DFT results

Formula  System  Functional  Spin-up minus spin-down electron count in the atom's Voronoi cell [electrons]
m-hafnium dioxide  Sn-Nb pair (SnHf–NbHf), charge 0, spin 1/2, about C1 symmetry, nucleus: Hf with 7 O at 2.05 to 2.25 Å, 3.4 Å from the atom with the most spin  PBEsol on HSE06 geometries  0.013